Calculated properties

Ga3NO3 in P63/m, (0001) surface, 4.7 Å film
functional: PBEsol
mean distance to the nearest neighbour: 1.796 Å
distance between the film's outermost nuclei: 4.010 Å
shortest distance between two atoms: 1.743 Å

Sn2GeGa5 in P3m1, As substituting for Ga (next to 7 Ga), 20% As
functional: r2SCAN
density of states within about 0.4 eV of the Fermi level: 0.341 states/eV per atom

ThGeTe in I4/mmm, Cl at the Te position, 1 out of 10
functional: r2SCAN
substitution energy: -0.93 eV

211 MAX phase Nb2AlC, W at the Nb position, 1 out of 16
functional: PBE
density of states within about 0.4 eV of the Fermi level: 0.373 states/eV per atom

Rb2SnBr3Cl3 in Fmm2
functional: r2SCAN+D3(BJ)-ATM
highest zone-centre vibration of the computed cell: 299.0 cm⁻¹

Sc2InAlN4 in R-3m, (11-20) surface, 7.9 Å film
functional: PBEsol
electron affinity: 3.23 eV

RuCuAl4 in P4/mmm, neutral Cu vacancy defect, 24-atom host supercell
functional: PBEsol
density of states within about 0.4 eV of the Fermi level: 0.388 states/eV per atom

Al5CuNi4 in C2/m
functional: PBEsol
density of states within about 0.4 eV of the Fermi level: 0.377 states/eV per atom
energy of mixing from AlCu and AlNi in the C2/m structure: -22.83 meV/atom

SrCaSbI in P4/mmm, (110)-oriented surface, film thickness 9.9 Å
functional: PBEsol
ionization potential: 3.54 eV

CaMgO4 in P2_1/c
functional: MACE-MPA-0 (machine-learned potential)
lowest optical phonon at the zone centre (negative if imaginary): 120.3 cm⁻¹

Bi2Sb4Te9 in C2/m, sheet, 1 layer
functional: PBE+D3(BJ)
ionization potential: 5.02 eV

Zr3O in P6_322, neutral O vacancy defect, Zr-rich environment, 24 atoms per supercell
functional: PBEsol
formation energy: 0.09 eV